{"formula": "GaP", "sg": "F-43m", "case": "recoiling Ga atom, bonded to 4 P, 144-atom cell at 0 K, kicked about 3° off [110], 38° from pointing at a bonded neighbour, on a line that passes 0.2 Å from the Ga atom 3.9 Å ahead", "xc": "r²SCAN molecular dynamics", "remark": "not checked against measurements; from the kinematics of one head-on collision with a free atom", "minimum incident H ion energy to transfer the threshold displacement energy (any surviving defect) [eV]": 244, "minimum incident He ion energy to transfer the threshold displacement energy (any surviving defect) [eV]": 66.7, "minimum incident B ion energy to transfer the threshold displacement energy (any surviving defect) [eV]": 29.5, "minimum incident F ion energy to transfer the threshold displacement energy (any surviving defect) [eV]": 20.4, "minimum incident Ar ion energy to transfer the threshold displacement energy (any surviving defect) [eV]": 14.8, "minimum incident As ion energy to transfer the threshold displacement energy (any surviving defect) [eV]": 13.7}
{"formula": "MgO", "sg": "Fm-3m", "case": "Na on Mg's site next to a vacancy of Mg, charge +1, spin 2, about C2v symmetry", "xc": "DD-PBE0 on HSE06 geometries", "net spin magnetization summed over all Mg sites [electrons]": -0.05, "net spin magnetization summed over all Na sites [electrons]": 0.00, "net spin magnetization summed over all O sites [electrons]": 4.05}
{"formula": "Cu3Al", "sg": "Pmmn", "case": "free-standing 0.84 nm thick (100) film, with the a axis shorter than b, 4 atomic layers", "xc": "PBEsol on rescaled r²SCAN geometries", "DOS at E_F [states/(eV atom)]": 0.370}
{"formula": "the reaction AlHCl* → AlCl* + H* on Al/Ru-terminated RuAl(110)", "xc": "r²SCAN+rVV10//rev-vdW-DF2", "remark": "this method puts whole depositions too far uphill; the slab's lower magnetic state isn't used", "Δ_rE for separately adsorbed species [eV]": 0.06}